Computed values

AlNTi$_2$ (space group P6$_3$/mmc), V_Ti–Cl complex, Cl adjacent to 3 Ti, after one Al hops from its regular site into the Ti vacancy; PBEsol on rescaled r2SCAN geometries (remark: not checked against measurements); interstitial Cl–vacancy binding energy without zero-point correction (positive = attractive): 2.84 eV; energy released when the vacancy captures an interstitial Cl atom (positive if exothermic, with r²SCAN zero-point correction): 2.85 eV